DFT results

## surface obtained by adsorbing 0.9 HCl per nm² on the bare (101) face of anatase TiO2, periodic surface cell, 1.16 nm² in area
r2SCAN+rVV10 results
remark: from a provisional projection
mean ICOHP of the intact back bonds to Ti before the modification (surface O bonded to 1 H of the added atoms): -5.92 eV
mean ICOHP of the intact back bonds to Ti after the modification (surface O bonded to 1 H of the added atoms): -3.64 eV

## H adsorbed on clean TiN(100), coverage 22.4 nm⁻², periodic surface cell, 0.71 nm² in area
r2SCAN+rVV10 results
remark: a rebuilt layer, which a real surface needn't reach; from a provisional projection
mean ICOHP of the intact back bonds to Ti before the modification (lifted surface N bonded to 3 H of the added atoms): -3.40 eV
mean ICOHP of the intact back bonds to Ti after the modification (lifted surface N bonded to 3 H of the added atoms): -2.57 eV